Calculated properties

We ran G0W0 from r²SCAN on monoclinic Ag2GeHgSe2Te2 in C2, monoclinic (start: r²SCAN, carriers: holes) and found that its assured G0W0 hole DOS effective mass is 0.44 m0, its hole complexity factor (G0W0) is 0.8 and its assured hole complexity factor (G0W0) is 0.8.